DFT results

formula, system, method, remark, "defect-induced Ta 4f core-level binding energy shift (initial-state approximation, single atom at 3.4 Å from the defect centre, lower-valued of 2 groups there) [eV]", "initial-state Ta 4f core-electron binding energy shift (ΔCEBE) induced by the defect on one atom lying 3.4 Å from its centre, the higher in value of 2 classes at that radius [eV]", "initial-state O 1s binding energy shift due to the defect, for a single atom 3.5 Å from the defect centre [eV]"
TaN(001)/a-Al2O3/TaN(001) stack with 4.8 extra O atoms per nm², "Si on Al's site (2.9 Å into the amorphous Al2O3 from the electrode's outer plane; nearest its centre are Si at 0.0 Å, O at 1.6 Å and O at 1.6 Å) in a stack", PBEsol on r2SCAN geometries, "atoms' shifts narrowly missed their lab check; one small model of the interface; the stack has a lower, rebuilt form", -0.18, -0.06, 0.28